compound & symmetry & case & method & remark & result \\
\hline
C$_{2}$Hf$_{3}$N & C2/m, no. 12 & +0.75% isotropic strain within the (010) plane & DFT-PBE & - & density of states N(E) averaged over approximately E$_{F}$ ± 0.4 eV 0.195 states/eV per atom \\
SrPbRu2O6 & Pmma & Pmma order with 67% unlike pairs & DFT-PBEsol & - & density of states N(E) averaged over approximately E$_{F}$ ± 0.4 eV 0.581 states/eV per atom; electron spin polarization in an energy window around E$_{F}$ -22.95 %; largest local spin magnetic moment μ$_{spin}$ 1.146 Bohr magnetons \\
C$_{5}$Ge$_{3}$Si$_{8}$ & Cm, no. 8 & - & DFT-PBEsol & - & density of states N(E) averaged over approximately E$_{F}$ ± 0.4 eV 0.136 states/eV per atom \\
CaO$_{4}$Ti$_{2}$ & Cmcm, no. 63 & uniaxial strain ∥ [010]: -1.6% & GFN1-xTB (tight binding) & - & density of states N(E) averaged over approximately E$_{F}$ ± 0.4 eV 0.711 states/eV per atom; energy relative to the unstrained structure 1.682 meV atom⁻¹; tension-positive uniaxial stress -5.409 GPa \\
CoZnO2 & P3m1 & - & DFT (LDA) & doubtful & density of states N(E) averaged over approximately E$_{F}$ ± 0.4 eV 0.642 states/eV per atom; electron spin polarization in an energy window around E$_{F}$ -54.88 % \\
Si$_{8}$Ta$_{3}$Ti & C222, no. 21 & uniaxial strain ∥ [010]: +2.4% & DFT-PBEsol & - & density of states N(E) averaged over approximately E$_{F}$ ± 0.4 eV 0.314 states/eV per atom; energy relative to the unstrained structure 7.689 meV atom⁻¹; tension-positive uniaxial stress 7.271 GPa \\
Se$_{3}$Te & Cmmm, no. 65 & - & DFT (LDA) & - & density of states N(E) averaged over approximately E$_{F}$ ± 0.4 eV 0.568 states/eV per atom \\
MnO$_{8}$Pt$_{3}$ & C2/m, no. 12 & (001) in-plane biaxial strain of +1.5%, no out-of-plane cell relaxation & DFT-PBE & - & density of states N(E) averaged over approximately E$_{F}$ ± 0.4 eV 0.300 states/eV per atom; electron spin polarization in an energy window around E$_{F}$ 16.88 %; largest local spin magnetic moment μ$_{spin}$ 2.764 Bohr magnetons; energy relative to the unstrained structure 6.452 meV atom⁻¹; avg. in-plane stress (+ = tension) 6.431 GPa \\
ordered VMoS$_{0.5}$Se$_{3.5}$ & P3m1, no. 156 & using the Nb$_{2}$Mo$_{2}$SSe$_{7}$ cell parameters & rev-vdW-DF2 & - & density of states N(E) averaged over approximately E$_{F}$ ± 0.4 eV 0.299 states/eV per atom; electron spin polarization in an energy window around E$_{F}$ -19.50 %; largest local spin magnetic moment μ$_{spin}$ 0.899 Bohr magnetons \\
pyrite-type rhodium ditelluride & - & - & DFT (LDA) & - & density of states N(E) averaged over approximately E$_{F}$ ± 0.4 eV 0.638 states/eV per atom \\
AuCoP$_{2}$Ti$_{2}$ & Pmn2$_{1}$, no. 31 & - & r²SCAN+rVV10 & - & density of states N(E) averaged over approximately E$_{F}$ ± 0.4 eV 0.676 states/eV per atom \\
Cu2In2O5 & P63/mmc & - & LAK & - & density of states N(E) averaged over approximately E$_{F}$ ± 0.4 eV 0.316 states/eV per atom; electron spin polarization in an energy window around E$_{F}$ -94.11 %; largest local spin magnetic moment μ$_{spin}$ 0.672 Bohr magnetons \\